Relaxed structures from a DFT study of the reaction Si-O + HBr → Si-Br + H-O of one molecule with one Si-O bond in amorphous SiO2 of ordinary density, built by bond switching

They can include metastable forms, forms that only their symmetry keeps from distorting, and reference structures, such as a clean host or a free molecule. Many lattices were held, and may come from another functional. Learned potentials proposed many of the starting structures, and made any amorphous part.

A cell of the film with the gas or its products, at a minimum along the reaction's path (1 Br, 1 H, 72 O and 36 Si atoms), relaxed in r2SCAN+rVV10:
110
Lattice="11.4902 0.0023 0.0494 0.0017 11.7105 0.0344 0.0495 0.0341 11.5699" pbc="T T T"
O 4.964 4.149 0.207
O 2.536 5.856 0.205
Si 6.063 7.639 0.164
Si 1.244 2.074 0.326
O 0.672 7.657 0.289
Si 4.301 2.671 0.361
O 2.712 2.725 0.591
O 1.354 0.519 0.794
O 5.058 6.662 0.964
Si 8.106 4.226 1.137
O 7.079 8.38 1.137
O 0.169 2.963 1.161
Si 1.496 6.59 1.213
Si 5.319 5.152 1.438
Si 6.76 1.546 1.451
O 9.597 4.682 1.533
O 5.184 2 1.577
O 7.87 2.706 1.586
O 6.901 5.076 1.833
O 0.568 5.475 1.922
O 9.306 9.328 1.905
Si 11.052 4.208 2.069
O 2.334 7.44 2.345
Si 1.277 11.534 2.28
Si 7.888 8.746 2.456
O 2.165 10.17 2.463
O 11.212 11.112 2.535
O 4.316 4.743 2.62
O 7.097 0.575 2.667
O 0.146 8.52 2.804
Si 10.53 9.682 2.875
H 3.998 7.208 3.059
Si 1.712 8.741 3.125
O 1.754 0.957 3.28
O 8.099 7.459 3.413
O 7.183 9.855 3.377
O 10.84 3.755 3.613
Br 5.046 7.739 3.885
Si 7.14 11.333 3.993
Si 4.173 4.235 4.14
O 3.388 2.831 4.177
O 10.007 9.71 4.389
O 8.313 3.726 4.52
Si 2.437 1.606 4.583
O 5.66 4.081 4.741
O 1.917 8.783 4.721
O 5.784 11.5 4.845
Si 9.883 3.599 4.914
O 3.267 5.34 4.873
O 8.433 11.643 4.944
Si 8.279 7.206 4.994
O 9.877 7.003 5.165
O 3.293 0.481 5.335
Si 7.1 4.352 5.409
O 7.424 5.933 5.517
Si 9.776 10.864 5.474
O 1.259 2.096 5.578
O 0.877 6.21 5.626
O 10.09 2.2 5.659
O 11.159 11.681 5.678
O 4.042 9.72 5.832
Si 4.517 11.261 5.801
O 7.78 8.439 5.927
O 10.304 4.645 6.072
Si 2.393 5.896 6.096
Si 10.832 6.16 6.144
Si 2.723 8.843 6.133
Si 11.391 1.461 6.238
O 3.021 7.311 6.6
O 7.087 3.638 6.864
O 9.567 10.136 6.895
O 2.372 4.734 7.211
Si 8.268 9.25 7.246
O 1.89 9.559 7.338
O 4.901 11.592 7.339
O 10.666 6.737 7.642
O 4.607 3.38 7.693
O 7.167 10.333 7.65
O 11.451 1.524 7.857
Si 6.156 3.411 8.164
Si 3.114 3.705 8.214
O 2.397 2.272 8.311
Si 5.732 10.588 8.296
O 8.622 8.259 8.455
O 5.06 9.115 8.457
Si 9.547 6.978 8.782
Si 1.169 1.403 8.893
O 8.598 5.693 8.91
Si 1.685 9.95 8.906
O 6.631 2.063 8.952
O 1.53 11.544 9.056
O 6.248 4.678 9.161
O 0.433 9.133 9.545
O 3.059 4.479 9.642
O 1.365 6.607 9.58
O 3.931 6.984 9.673
Si 4.257 8.571 9.749
O 5.84 11.337 9.711
O 2.926 9.472 9.84
Si 7.423 5.4 9.978
Si 6.05 1.142 10.164
Si 2.755 5.975 10.159
O 10.315 7.194 10.184
O 0.821 2.044 10.344
Si 0.351 7.684 10.28
O 4.632 1.831 10.593
O 6.921 6.788 10.639
O 5.191 8.799 11.044
O 8.004 4.406 11.106
O 6.974 1.026 11.495

A cell of the film after the reaction (1 Br, 1 H, 72 O and 36 Si atoms), relaxed in r2SCAN+rVV10:
110
Lattice="11.4902 0.0023 0.0494 0.0017 11.7105 0.0344 0.0495 0.0341 11.5699" pbc="T T T"
O 4.869 4.171 0.233
O 2.378 5.847 0.178
Si 6.086 7.633 0.204
O 0.622 7.751 0.245
Si 1.15 2.158 0.352
Si 4.248 2.671 0.414
O 2.66 2.698 0.65
O 1.085 0.618 0.835
O 5.023 6.697 1.034
Si 8.065 4.221 1.142
O 7.238 8.271 1.103
O 0.129 3.13 1.152
Si 1.369 6.657 1.169
Si 6.733 1.548 1.507
Si 5.274 5.155 1.46
O 5.167 2.045 1.631
O 7.858 2.704 1.61
O 9.522 4.751 1.568
O 6.852 5.064 1.823
H 3.483 7.23 1.913
O 0.456 5.625 1.982
Si 10.985 4.317 2.104
O 9.598 8.758 2.085
O 2.532 7.396 2.16
O 2.208 10.334 2.324
Si 1.157 11.56 2.282
Si 8.032 8.554 2.463
O 11.177 10.914 2.581
O 7.079 0.605 2.739
O 4.288 4.799 2.664
O 0.611 8.435 2.819
Si 10.798 9.372 2.979
Si 2.22 8.901 3.137
Br 4.59 8.958 3.143
O 7.491 9.86 3.204
O 1.619 0.974 3.316
O 7.797 7.326 3.489
O 10.82 3.842 3.639
Si 7.324 11.257 3.96
O 3.307 2.863 4.168
Si 4.145 4.238 4.168
O 10.285 9.461 4.507
Si 2.49 1.528 4.556
O 8.333 3.694 4.611
O 5.641 3.991 4.732
O 2.015 8.962 4.771
O 8.677 11.52 4.831
O 3.315 5.404 4.908
O 6.05 11.304 4.94
Si 9.918 3.569 4.961
Si 8.141 7.104 5.045
O 3.522 0.398 5.061
O 9.743 6.813 5.086
Si 7.06 4.265 5.454
Si 9.936 10.697 5.476
O 10.237 2.128 5.569
O 7.288 5.858 5.631
O 0.835 6.241 5.6
O 1.423 1.905 5.714
Si 4.669 11.194 5.752
O 11.267 11.564 5.767
O 7.758 8.391 5.951
O 4.191 9.661 5.952
Si 2.356 5.937 6.089
Si 10.784 6.128 6.116
O 10.358 4.572 6.155
Si 2.791 8.903 6.196
Si 11.472 1.368 6.264
O 2.975 7.341 6.626
O 7.044 3.517 6.887
O 9.564 10.057 6.908
O 2.317 4.75 7.183
Si 8.229 9.233 7.257
O 4.926 11.639 7.302
O 1.997 9.654 7.408
O 10.572 6.79 7.575
O 4.562 3.394 7.697
O 7.149 10.336 7.663
O 11.431 1.512 7.883
Si 6.103 3.377 8.189
Si 3.07 3.747 8.205
Si 5.709 10.619 8.295
O 2.361 2.323 8.357
O 8.523 8.243 8.487
O 5.026 9.157 8.516
Si 9.496 6.989 8.765
Si 1.136 1.456 8.938
O 8.59 5.678 8.941
O 6.574 2.061 9.02
Si 1.724 10.028 8.966
O 6.225 4.669 9.146
O 1.552 11.615 9.15
O 1.343 6.692 9.528
O 0.427 9.215 9.519
O 3.034 4.55 9.614
O 5.792 11.348 9.725
O 3.905 7.047 9.772
Si 4.259 8.631 9.834
Si 7.395 5.372 9.983
O 2.922 9.528 9.953
Si 2.7 6.029 10.146
O 10.301 7.245 10.137
Si 5.998 1.134 10.224
Si 0.324 7.764 10.225
O 0.76 2.143 10.36
O 4.582 1.82 10.658
O 6.844 6.729 10.66
O 7.967 4.369 11.109
O 5.238 8.823 11.106
O 6.919 1.003 11.557

A cell of the film with the gas or its products, at a minimum along the reaction's path (1 Br, 1 H, 72 O and 36 Si atoms), relaxed in r2SCAN+rVV10:
110
Lattice="11.6134 0.1651 0.2211 0.1657 11.8812 -0.0289 0.2211 -0.0281 11.6669" pbc="T T T"
Si 5.856 10.839 0.436
O 10.507 6.287 0.692
Si 11.569 2.92 1.047
Si 1.133 9.74 0.975
Si 9.516 5.107 1.122
O 11.663 8.704 1.094
O 7.284 11.134 1.127
O 4.511 2.281 1.175
O 11.202 1.369 1.27
O 6.431 4.387 1.504
O 2.521 9.132 1.478
O 1.342 3.101 1.585
O 4.833 10.358 1.575
O 10.407 3.87 1.665
O 9.736 11.36 2
O 0.666 10.834 2.064
O 8.551 5.708 2.288
Si 8.195 11.664 2.332
Si 10.951 0.228 2.378
Si 3.803 9.423 2.396
O 7.86 1.39 2.539
O 4.387 7.94 2.69
Si 4.276 2.138 2.755
Si 7.167 5.026 2.794
O 3.415 0.791 3.014
Si 1.796 3.595 3.063
O 1.557 5.182 3.176
O 3.387 3.389 3.253
O 6.157 6.045 3.503
O 5.62 2.074 3.647
O 6.644 8.609 3.558
O 11.582 7.4 3.732
O 7.801 10.923 3.728
O 10.938 0.893 3.848
Si 7.222 2.21 3.784
O 7.59 3.79 3.764
Si 5.509 7.498 3.765
O 3.435 10.211 3.787
O 9.197 8.68 3.861
O 0.985 2.726 4.179
Si 1.11 6.309 4.227
Si 7.813 9.408 4.294
Si 3.265 11.753 4.282
Si 10.247 7.726 4.596
Si 0.408 1.293 4.696
O 2.304 7.262 4.739
O 1.604 0.207 4.844
O 7.875 1.586 5.113
O 9.634 6.273 5.073
O 4.869 7.564 5.245
O 4.136 0.294 5.476
O 0.463 5.526 5.501
H 7.737 4.484 5.638
Si 3.417 7.361 5.915
O 10.733 8.495 5.944
O 7.529 9.334 5.884
Si 10.537 5.534 6.234
O 11.251 1.635 6.324
O 10.172 4.007 6.476
Si 7.716 1.199 6.676
O 3.375 5.929 6.678
Br 7.046 5.034 6.763
Si 4.874 0.424 6.903
O 3.144 8.609 6.936
O 6.137 1.462 6.973
O 8.155 11.528 7.039
Si 7.152 10.252 7.164
O 5.629 10.823 7.16
Si 10.334 2.599 7.253
O 8.837 2.027 7.489
Si 10.89 7.978 7.466
O 10.398 6.43 7.581
O 0.82 7.873 7.678
O 4.087 3.653 7.902
O 3.845 0.982 8.014
Si 3.818 5.236 8.057
Si 2.084 8.74 8.166
O 9.986 8.948 8.37
O 7.266 9.414 8.52
O 5.141 6.026 8.584
O 1.601 10.241 8.564
O 11.057 2.782 8.679
Si 3.61 2.384 8.797
O 2.034 2.599 8.99
O 2.693 5.481 9.217
Si 0.582 2.186 9.517
O 2.711 8.104 9.512
O 0.604 0.594 9.733
Si 0.834 10.892 9.855
Si 7.246 8.901 10.041
Si 10.174 9.139 9.961
Si 5.64 6.263 10.107
O 6.802 7.362 10.107
O 4.387 2.367 10.217
O 10.911 10.547 10.215
Si 2.813 6.692 10.303
O 11.123 7.912 10.425
O 6.301 4.91 10.637
O 8.731 9.082 10.667
O 0.295 2.963 10.905
O 4.302 6.635 10.974
O 6.206 9.688 10.968
O 1.592 10.441 11.212
O 5.421 0.245 11.342
O 6.835 2.509 11.306
Si 5.342 1.847 11.408
O 1.603 6.56 11.361
O 8.753 4.483 11.617
Si 7.18 4.056 11.662
Si 11.745 7.368 11.815

A cell of the film after the reaction (1 Br, 1 H, 72 O and 36 Si atoms), relaxed in r2SCAN+rVV10:
110
Lattice="11.6134 0.1651 0.2211 0.1657 11.8812 -0.0289 0.2211 -0.0281 11.6669" pbc="T T T"
O 10.579 6.07 0.258
Si 5.662 10.902 0.358
Si 9.517 5.021 0.835
Si 11.492 2.824 1.059
Si 1.002 9.48 1.099
O 4.527 2.324 1.23
O 11.57 8.41 1.199
O 6.969 11.277 1.222
O 11.02 1.314 1.32
O 4.48 10.371 1.305
O 6.49 4.35 1.371
O 10.342 3.84 1.565
O 1.232 2.991 1.653
O 8.553 5.788 1.886
O 2.282 9.011 1.918
O 0.363 10.693 1.915
O 9.451 11.416 2.065
Si 3.743 9.444 2.398
Si 7.928 11.8 2.39
Si 10.909 12.025 2.356
O 7.679 1.53 2.543
O 4.476 8.015 2.53
Si 7.251 5.115 2.589
Si 4.26 2.289 2.816
O 3.523 0.876 3.109
Si 1.638 3.53 3.124
O 3.248 3.477 3.243
O 1.181 5.061 3.3
O 6.182 6.096 3.258
O 7.709 3.971 3.646
Si 5.528 7.508 3.634
O 6.671 8.632 3.598
O 5.576 2.425 3.75
Si 7.197 2.447 3.791
O 11.323 7.406 3.833
O 3.656 10.265 3.816
O 7.479 11.107 3.799
O 10.916 0.724 3.885
O 9.257 9.201 3.932
O 0.936 2.586 4.246
Si 0.729 6.203 4.336
Si 7.723 9.59 4.325
Si 3.373 11.784 4.333
O 8.787 6.71 4.364
Si 9.922 7.848 4.521
Si 0.404 1.123 4.712
O 1.655 0.09 4.81
O 2.019 7.036 4.854
O 4.719 7.378 5.027
O 7.877 1.816 5.111
H 8.511 6.198 5.144
O 4.166 0.372 5.571
O 11.472 5.6 5.723
Si 3.319 7.237 5.813
O 7.439 9.395 5.906
O 10.257 8.132 6.073
O 11.271 1.428 6.355
Si 7.77 1.306 6.639
O 3.356 5.859 6.673
O 3.191 8.569 6.766
Br 8.309 5.074 6.867
O 8.21 11.613 6.904
Si 4.937 0.5 6.982
O 6.201 1.546 7.018
Si 10.557 5.227 7.004
Si 7.208 10.357 7.176
O 5.687 10.909 7.258
O 0.814 8.115 7.363
O 8.93 2.059 7.484
O 10.972 3.779 7.524
Si 10.858 7.984 7.54
Si 10.54 2.213 7.561
O 4.121 3.599 7.874
Si 3.91 5.191 8.022
Si 2.143 8.753 8
O 3.924 0.988 8.129
O 10.694 6.44 8.058
O 5.261 6.003 8.441
O 10.063 9.07 8.412
O 7.431 9.585 8.553
O 1.788 10.223 8.604
Si 3.55 2.401 8.818
O 1.94 2.511 8.862
O 11.084 1.677 8.977
O 2.84 5.364 9.243
O 2.716 7.958 9.269
Si 0.749 1.817 9.696
Si 5.754 6.334 9.961
O 6.906 7.455 9.981
Si 7.359 9.001 10.044
Si 10.295 9.27 9.996
Si 1.122 10.717 10.016
Si 2.907 6.668 10.21
O 1.275 0.394 10.258
O 4.17 2.493 10.312
O 11.11 10.644 10.262
O 11.281 8.039 10.374
O 6.377 4.978 10.522
O 8.844 9.184 10.705
O 4.418 6.749 10.822
O 0.349 2.791 10.92
O 6.274 9.753 10.947
O 5.229 0.295 11.239
O 6.701 2.501 11.158
O 1.715 6.579 11.289
O 1.718 9.906 11.283
Si 5.204 1.896 11.404
O 8.774 4.292 11.378
Si 7.174 4.01 11.514
Si 11.801 7.265 11.694

A cell of the film with the gas or its products, at a minimum along the reaction's path (1 Br, 1 H, 72 O and 36 Si atoms), relaxed in r2SCAN+rVV10:
110
Lattice="11.4902 0.0023 0.0494 0.0017 11.7105 0.0344 0.0495 0.0341 11.5699" pbc="T T T"
O 2.532 5.827 0.209
Si 6.019 7.62 0.239
O 4.921 4.162 0.25
O 0.718 7.676 0.251
Si 1.209 2.069 0.361
Si 4.274 2.675 0.405
O 2.689 2.691 0.651
O 1.258 0.515 0.832
O 5.05 6.68 1.125
O 0.148 2.99 1.179
Si 8.09 4.198 1.165
Si 1.516 6.608 1.21
O 7.039 8.398 1.181
Si 6.744 1.522 1.483
Si 5.292 5.141 1.502
O 5.181 1.998 1.608
O 7.874 2.664 1.595
O 9.57 4.682 1.565
O 6.878 5.024 1.872
O 0.546 5.513 1.912
Si 11.042 4.241 2.087
O 9.235 9.252 2.083
O 2.372 7.449 2.32
Si 1.205 11.517 2.313
O 2.128 10.175 2.466
Si 7.782 8.71 2.553
O 11.154 11.059 2.611
O 7.098 0.525 2.672
O 4.307 4.69 2.675
O 0.151 8.475 2.814
Si 10.516 9.611 2.971
Si 1.727 8.717 3.103
O 1.683 0.955 3.302
O 7.026 9.812 3.45
O 7.846 7.406 3.506
O 10.84 3.804 3.641
Si 7.125 11.31 4.024
O 3.365 2.789 4.242
Si 4.152 4.193 4.191
O 10.076 9.609 4.515
Si 2.41 1.551 4.607
O 8.316 3.757 4.57
O 1.962 8.751 4.697
O 5.641 4.021 4.789
Si 9.891 3.605 4.944
O 3.273 5.342 4.894
O 5.812 11.586 4.913
O 8.464 11.564 4.92
O 9.786 6.879 5.106
Si 8.183 7.153 5.063
O 3.26 0.368 5.282
Si 7.073 4.313 5.465
Si 9.787 10.811 5.534
O 1.265 2.043 5.635
O 10.096 2.178 5.636
O 7.316 5.905 5.625
O 0.848 6.233 5.669
O 4.155 9.614 5.686
O 11.152 11.651 5.744
Si 4.514 11.199 5.776
O 7.79 8.405 6.011
O 10.333 4.608 6.137
Si 2.373 5.89 6.107
Si 10.787 6.152 6.146
Si 2.794 8.819 6.087
Si 11.373 1.442 6.274
O 3.045 7.293 6.592
O 7.084 3.572 6.905
O 9.538 10.136 6.973
O 2.358 4.722 7.219
Si 8.234 9.258 7.317
O 2.021 9.603 7.292
O 4.783 11.488 7.348
O 10.557 6.799 7.608
O 7.12 10.358 7.646
O 4.592 3.356 7.707
O 11.414 1.537 7.892
Si 6.135 3.379 8.197
Si 3.094 3.681 8.218
O 2.376 2.252 8.314
Si 5.684 10.552 8.31
O 5.088 9.05 8.487
O 8.547 8.284 8.552
Si 9.499 7.007 8.814
Si 1.143 1.394 8.914
Si 1.729 9.948 8.861
O 6.596 2.028 8.987
O 8.563 5.713 8.967
O 1.517 11.531 9.043
O 6.233 4.648 9.188
O 0.48 9.084 9.444
O 1.355 6.551 9.565
O 3.053 4.441 9.652
O 3.916 6.952 9.687
O 5.767 11.317 9.722
Si 4.252 8.534 9.771
O 2.945 9.473 9.828
Si 7.391 5.381 10.024
Si 5.994 1.115 10.188
Si 2.742 5.936 10.165
O 10.328 7.208 10.181
Si 0.375 7.67 10.248
O 0.83 2.044 10.367
Br 9.726 11.052 10.54
O 4.603 1.829 10.639
O 6.855 6.738 10.724
H 8.666 0.095 11.112
O 7.982 4.373 11.135
O 5.147 8.76 11.091
O 6.936 0.98 11.521

A cell of the film after the reaction (1 Br, 1 H, 72 O and 36 Si atoms), relaxed in r2SCAN+rVV10:
110
Lattice="11.4902 0.0023 0.0494 0.0017 11.7105 0.0344 0.0495 0.0341 11.5699" pbc="T T T"
O 2.55 5.824 0.187
Si 1.431 2.005 0.289
O 5.032 4.226 0.317
O 0.671 7.613 0.251
Si 6.03 7.642 0.313
O 2.958 2.549 0.37
Si 4.561 2.67 0.382
H 7.63 11.533 0.547
O 1.473 0.46 0.789
O 6.791 0.078 0.924
O 7.065 8.611 1.062
O 0.426 2.921 1.187
Si 8.116 4.022 1.173
Si 1.497 6.553 1.191
O 7.879 2.448 1.406
O 5.289 6.683 1.376
O 9.646 4.4 1.503
Si 5.404 5.106 1.634
O 5.231 2.012 1.72
Si 6.738 1.399 1.862
O 0.536 5.449 1.88
O 9.275 9.53 1.923
O 6.966 4.808 2.037
Si 11.138 4.102 2.055
O 2.314 7.387 2.33
Si 1.353 11.492 2.278
Si 7.816 9.008 2.417
O 2.189 10.102 2.453
O 11.27 11.154 2.564
O 4.282 4.691 2.7
O 0.103 8.54 2.731
Si 10.541 9.746 2.887
Si 1.681 8.676 3.077
O 1.853 0.888 3.289
O 7.14 10.155 3.321
O 7.02 1.067 3.406
O 7.923 7.696 3.351
O 10.911 3.689 3.614
Si 4.148 4.144 4.203
O 3.442 2.706 4.274
Si 7.141 11.431 4.311
O 10.053 9.724 4.416
O 8.342 3.707 4.479
Si 2.485 1.479 4.638
O 5.662 3.981 4.714
O 1.85 8.693 4.678
Si 9.906 3.559 4.888
O 3.221 5.231 4.944
Si 8.187 7.279 4.88
O 9.772 6.96 5.017
O 7.283 5.993 5.221
O 5.823 11.349 5.205
O 8.475 11.555 5.225
Si 7.102 4.395 5.28
O 3.277 0.306 5.397
O 1.295 2.004 5.594
O 10.133 2.165 5.644
O 0.765 6.222 5.554
Si 9.841 10.764 5.615
O 4.044 9.483 5.73
O 11.19 11.615 5.843
O 7.749 8.429 5.934
Si 4.444 11.042 5.932
O 10.249 4.634 6.041
Si 2.246 5.818 6.076
Si 10.712 6.17 6.064
Si 2.659 8.724 6.08
Si 11.414 1.437 6.277
O 2.918 7.206 6.594
O 7.095 3.921 6.823
O 9.635 9.939 6.983
O 2.066 4.676 7.208
Si 8.229 9.202 7.278
O 1.868 9.52 7.257
O 4.488 3.754 7.464
O 4.646 11.242 7.522
O 10.475 6.76 7.55
O 7.162 10.35 7.612
O 11.502 1.587 7.889
Si 6.022 3.562 7.963
Si 3.015 3.745 8.132
O 6.219 1.996 8.33
O 2.519 2.217 8.283
Si 5.766 10.465 8.391
O 8.458 8.213 8.517
O 5.321 8.937 8.681
Si 9.445 6.96 8.786
Si 1.718 9.912 8.831
Si 1.254 1.378 8.87
O 8.505 5.682 9.002
O 1.571 11.508 8.981
O 6.21 4.545 9.232
O 0.482 9.111 9.519
O 2.995 4.431 9.6
O 1.338 6.561 9.553
O 3.914 6.89 9.631
Si 6.355 1.22 9.742
O 2.997 9.429 9.697
O 5.958 11.368 9.712
Si 4.27 8.457 9.806
Br 8.552 1.274 10.073
Si 7.325 5.363 10.061
Si 2.72 5.921 10.138
O 10.303 7.208 10.128
Si 0.346 7.662 10.244
O 0.923 1.988 10.334
O 5.308 1.958 10.708
O 6.778 6.738 10.744
O 7.943 4.412 11.193
O 4.96 8.643 11.245

A cell of the film with the gas or its products, at a minimum along the reaction's path (1 Br, 1 H, 72 O and 36 Si atoms), relaxed in r2SCAN+rVV10:
110
Lattice="11.6134 0.1651 0.2211 0.1657 11.8812 -0.0289 0.2211 -0.0281 11.6669" pbc="T T T"
Si 6.898 4.049 0.135
Si 5.717 10.868 0.36
Si 0.083 2.64 0.775
O 10.459 6.097 0.806
O 11.64 8.535 1.033
Si 1.075 9.59 0.985
O 7.168 11.242 0.967
O 11.505 1.225 1.237
O 4.332 2.386 1.186
Br 7.501 7.741 1.186
Si 9.533 4.862 1.266
O 1.437 3.132 1.513
O 2.473 9.02 1.514
O 4.808 10.239 1.529
O 10.473 3.619 1.673
O 6.399 4.329 1.656
O 9.677 11.476 1.702
O 0.502 10.614 2.094
Si 8.15 11.723 2.14
Si 11.093 12.022 2.249
Si 3.772 9.349 2.399
O 7.81 1.43 2.486
O 8.661 5.314 2.552
O 4.38 7.883 2.749
Si 4.159 2.068 2.752
O 3.259 0.727 2.918
Si 7.15 4.898 2.981
Si 1.753 3.551 3.052
O 1.536 5.138 3.192
O 3.315 3.29 3.391
O 7.837 10.895 3.502
O 5.521 1.837 3.581
O 6.232 6.044 3.637
O 6.596 8.641 3.639
O 10.788 0.809 3.744
O 11.566 7.357 3.725
Si 7.106 2.079 3.8
Si 5.513 7.475 3.829
O 9.213 8.669 3.797
O 3.385 10.18 3.765
O 7.33 3.662 4.009
O 0.822 2.667 4.058
Si 1.082 6.266 4.235
Si 7.852 9.45 4.201
Si 3.117 11.724 4.218
Si 0.241 1.24 4.594
Si 10.232 7.717 4.575
O 1.435 0.146 4.743
O 2.281 7.21 4.757
O 7.779 1.336 5.063
O 9.571 6.296 5.081
O 4.859 7.55 5.3
O 3.914 0.366 5.438
O 0.403 5.496 5.502
O 7.668 9.476 5.796
Si 3.396 7.305 5.93
O 10.739 8.487 5.918
O 11.077 1.617 6.217
Si 10.47 5.532 6.224
O 10.085 4.023 6.501
O 3.4 5.852 6.647
Si 7.599 1.189 6.661
Si 4.768 0.418 6.802
O 6.01 1.488 6.873
O 5.567 10.814 6.889
O 3.096 8.534 6.962
Si 7.09 10.28 7.064
Si 10.217 2.579 7.205
O 8.049 11.58 7.205
O 8.681 2.108 7.416
Si 10.844 7.968 7.444
O 10.321 6.433 7.568
O 0.756 7.818 7.72
O 4.002 3.515 7.791
O 3.831 0.86 8.044
Si 3.803 5.1 8.006
Si 2.039 8.668 8.187
O 9.945 8.95 8.331
O 7.064 9.332 8.336
O 10.949 2.645 8.642
O 5.167 5.759 8.587
O 1.581 10.167 8.602
Si 3.521 2.289 8.745
O 1.931 2.458 8.848
O 2.637 5.363 9.119
Si 0.505 2.068 9.457
O 2.651 7.995 9.519
O 0.516 0.486 9.736
Si 7.04 8.965 9.891
Si 10.039 9.083 9.936
Si 0.799 10.79 9.897
O 6.563 7.439 9.984
Si 5.567 6.193 10.098
O 4.237 2.407 10.197
Si 2.704 6.542 10.238
O 10.899 10.394 10.275
O 10.771 7.742 10.497
O 8.535 9.212 10.465
O 6.386 5.02 10.796
O 6.035 9.847 10.768
O 0.315 2.871 10.85
O 4.181 6.467 10.929
O 1.426 6.383 11.205
O 6.66 2.528 11.347
O 1.562 10.357 11.258
O 5.147 0.296 11.413
Si 5.153 1.898 11.431
H 8.252 7.086 11.688
O 8.722 4.317 11.768
Si 11.596 7.199 11.79

A cell of the film after the reaction (1 Br, 1 H, 72 O and 36 Si atoms), relaxed in r2SCAN+rVV10:
110
Lattice="11.6134 0.1651 0.2211 0.1657 11.8812 -0.0289 0.2211 -0.0281 11.6669" pbc="T T T"
Si 7 3.949 0.172
Si 5.792 10.796 0.378
Br 6.516 7.106 0.659
O 10.419 6.254 0.827
Si 1.094 9.694 1.004
O 7.245 11.167 0.987
O 4.401 2.339 1.15
Si 11.625 2.909 1.061
O 11.655 8.639 1.07
O 11.367 1.342 1.314
Si 9.508 5.022 1.278
O 1.404 3.192 1.536
O 2.5 9.116 1.497
O 6.398 4.229 1.631
O 4.862 10.244 1.566
O 10.459 3.804 1.751
O 9.703 11.437 1.861
O 0.576 10.735 2.126
Si 8.155 11.686 2.204
Si 10.932 0.203 2.367
Si 3.78 9.396 2.424
O 7.802 1.409 2.467
O 8.542 5.539 2.467
Si 4.207 2.116 2.735
O 4.304 7.924 2.831
O 3.308 0.785 2.946
Si 7.097 4.963 2.929
Si 1.788 3.62 3.057
O 1.584 5.203 3.234
O 3.366 3.367 3.307
O 5.56 1.946 3.591
O 6.078 5.98 3.633
O 6.664 8.528 3.567
O 7.769 10.888 3.568
O 10.843 0.862 3.839
Si 7.155 2.154 3.762
O 11.641 7.434 3.777
Si 5.487 7.475 3.833
O 9.247 8.703 3.762
O 3.402 10.241 3.781
O 7.438 3.731 3.919
O 0.9 2.725 4.093
Si 7.843 9.399 4.192
Si 3.182 11.781 4.248
Si 1.134 6.32 4.295
Si 10.265 7.772 4.572
Si 0.32 1.309 4.653
O 1.519 0.225 4.812
O 2.331 7.233 4.865
O 7.851 1.478 5.039
O 9.617 6.333 5.047
O 4.904 7.61 5.34
O 4.03 0.39 5.438
O 0.427 5.528 5.533
O 7.641 9.38 5.795
O 10.699 8.555 5.931
Si 3.462 7.368 6.022
Si 10.484 5.58 6.221
O 11.173 1.699 6.281
O 10.079 4.073 6.498
Si 7.692 1.238 6.619
Si 4.861 0.433 6.817
O 3.501 5.94 6.783
O 6.105 1.502 6.91
O 5.668 10.837 6.921
O 3.145 8.605 7.048
Si 7.206 10.317 7.035
O 8.196 11.596 6.982
Si 10.273 2.653 7.235
Si 10.854 8.016 7.446
O 8.752 2.127 7.451
O 10.311 6.485 7.558
O 0.789 7.844 7.647
O 3.922 3.533 7.819
O 3.88 0.873 8.029
Si 3.796 5.119 8.13
Si 2.02 8.705 8.222
O 9.998 8.99 8.38
O 7.328 9.61 8.441
O 1.497 10.187 8.642
O 11.02 2.786 8.66
Si 3.557 2.273 8.774
O 5.154 5.609 8.837
O 1.992 2.384 9.057
O 2.585 5.387 9.195
Si 0.488 2.112 9.53
O 6.492 7.502 9.518
O 2.577 8.019 9.575
O 0.366 0.525 9.746
H 6.151 4.234 9.842
Si 7.132 8.938 9.876
Si 0.714 10.834 9.928
Si 10.077 9.048 9.99
O 4.424 2.399 10.153
Si 5.629 6.362 10.28
Si 2.684 6.574 10.304
O 10.827 10.42 10.368
O 10.978 7.782 10.456
O 6.424 4.792 10.602
O 8.592 8.96 10.585
O 6.112 9.763 10.802
O 4.158 6.526 10.99
O 11.855 3.093 11.129
O 6.775 2.446 11.341
O 1.536 10.466 11.273
O 5.242 0.228 11.396
Si 5.249 1.82 11.422
O 1.472 6.407 11.353
O 8.772 4.334 11.768
Si 11.653 7.284 11.841
